compound  space group  theory  remark  net spin moment [μB per atom]
bismuth platinum iodide (BiPtI)  No. 63  r²SCAN+rVV10  -  0.0
lithium beryllium oxide (Li2BeO2)  No. 164  r²SCAN+rVV10  -  0.0
AgSbI4  No. 12  HSE06+D3  -  0.0
Sr6AgInN2  P-6m2  DFT-r2SCAN  -  0.0
sodium tin oxide (Na2SnO3)  No. 12  r²SCAN+rVV10  -  0.0
scandium palladium hydride (ScPd5H2)  No. 65  DFT-r2SCAN  -  0.0
orthorhombic LiInSe2  -  DFT-r2SCAN  -  0.0
Tl3CS3Cl  R3m  r²SCAN+rVV10  -  0.0
Hg2Ge2O5  No. 5  DFT-HSE06  -  0.0
lead indium sulfide (PbIn2S4)  No. 62  DFT-r2SCAN  -  0.0
LiAlF4  Cccm  r²SCAN+rVV10  -  0.0
cesium copper mercury telluride (CsCuHgTe2)  No. 119  DFT-r2SCAN  -  0.0
NaPb2IO6  No. 14  r²SCAN+rVV10  -  0.0
LuBC  No. 63  r²SCAN+rVV10  -  0.0
Sr2As  I4/mmm  DFT-r2SCAN  -  0.0
orthorhombic ZnSnN2  Pna21  DFT-r2SCAN  -  0.0
tantalum rhenium oxide (TaReO6)  No. 1  DFT-r2SCAN  -  0.0
potassium lithium niobium sulfide (KLi2NbS4)  No. 121  DFT-r2SCAN  -  0.0
francium aluminum oxide (FrAl3O5)  No. 15  DFT-r2SCAN  -  0.0
YTc2Si2  I4/mmm  DFT-r2SCAN  the magnetic order is undecided  0.1
intermetallic ThPd2  No. 139  DFT-PBE  -  0.0
vanadium sulfide (VS)  No. 194  DFT-r2SCAN  -  0.0
rubidium thallium tantalum selenide (RbTl2TaSe4)  No. 121  r²SCAN+rVV10  -  0.0
lithium platinum hydride (Li3Pt3H2)  No. 65  DFT-PBEsol  -  0.0
barium mercury oxide (Ba2HgO3)  No. 187  r²SCAN+rVV10  -  0.0
YCl2  C2/m  r²SCAN+D4  the magnetic order is undecided  0.1
TlI3  C2/m  r²SCAN+rVV10  -  0.0
VS2  Ibam  DFT-r2SCAN  the magnetic order is undecided  0.0
Cs2PtCl3F3  No. 160  r²SCAN+rVV10  -  0.0
LiSbTeO6  P312  r²SCAN+rVV10  -  0.0
NaW2O2Br6  Immm  optB86b-vdW  -  0.0
intermetallic AgInSn  No. 69  DFT-r2SCAN  -  0.0